TASK run on hexagonal GaNiPt in P63/mmc (remark: doubtful: the average over energy may be far from the value at the Fermi level itself, and can even change the other way) finished: mean density of states in a window of roughly ±0.2 eV centred on EF = 0.327 states/eV per atom
LDA run on trigonal BiHgP in P3m1, with the lattice vectors of HgSbP finished: mean density of states in a window of roughly ±0.2 eV centred on EF = 0.328 states/eV per atom, average Fermi velocity = 9.550 10⁵ m/s
r2SCAN run on FeSnF6 in R-3 (remark: doubtful: the run may have ended in a false, metastable or unconverged electronic or spin state) finished: mean density of states in a window of roughly ±0.2 eV centred on EF = 0.634 states/eV per atom, spin polarization near the Fermi level = -98.17 %
HSE06 run on cubic AgCuInY in F-43m, with the lattice vectors of ScAgCuIn finished: mean density of states in a window of roughly ±0.2 eV centred on EF = 0.240 states/eV per atom, average Fermi velocity = 8.956 10⁵ m/s
PBEsol run on Ti2WNbC4 in P4mm finished: mean density of states in a window of roughly ±0.2 eV centred on EF = 0.351 states/eV per atom, Voigt–Reuss–Hill shear modulus = 210.6 GPa, Hill Young's modulus EH = 515.1 GPa, elastic stiffness constant C11 = 577.5 GPa, elastic stiffness constant C12 = 224.9 GPa, elastic stiffness constant C13 = 126.5 GPa
r2SCAN+SOC run on ZrMo3CN3 in P3m1, on the lattice of TiMo3CN3 finished: mean density of states in a window of roughly ±0.2 eV centred on EF = 0.357 states/eV per atom
BLYP run on hexagonal Co4NiPt in P6/mmm, P = 12 GPa finished: mean density of states in a window of roughly ±0.2 eV centred on EF = 1.109 states/eV per atom, spin polarization near the Fermi level = -78.03 %, maximum site-projected spin moment = 1.697 μB
optB88-vdW run on orthorhombic Mo4Nb3Ta in Pmmm finished: mean density of states in a window of roughly ±0.2 eV centred on EF = 0.625 states/eV per atom
PBEsol run on cubic AlAuTiZn in F-43m finished: mean density of states in a window of roughly ±0.2 eV centred on EF = 0.928 states/eV per atom, average Fermi velocity = 2.335 10⁵ m/s, Voigt–Reuss–Hill shear modulus = 18.31 GPa, Hill Young's modulus EH = 52.54 GPa, elastic stiffness constant C11 = 136.9 GPa, elastic stiffness constant C12 = 133.1 GPa
HSE06 run on Hf2PdSi2 in Immm, at 1.5 GPa finished: mean density of states in a window of roughly ±0.2 eV centred on EF = 0.397 states/eV per atom
r2SCAN run on Ag2SiSn in P4/mmm finished: mean density of states in a window of roughly ±0.2 eV centred on EF = 0.330 states/eV per atom, Drude plasma energy ħω_p averaged over directions = 8.647 eV, ab-plane unscreened plasma frequency = 9.134 eV, intraband plasma frequency ωp (E ∥ c) = 7.579 eV, mean ρ0 × λ over crystal directions = 8.901 10⁻¹⁶ Ω m², basal-plane ρλ = 7.926 10⁻¹⁶ Ω m²
OFR2 run on MgIr2Sn2 in P-3m1, -0.75% biaxial strain in the (11-20) plane finished: mean density of states in a window of roughly ±0.2 eV centred on EF = 0.394 states/eV per atom, strain energy = 1.493 meV atom⁻¹, average of the two in-plane principal stresses (tension taken as positive) = -1.865 GPa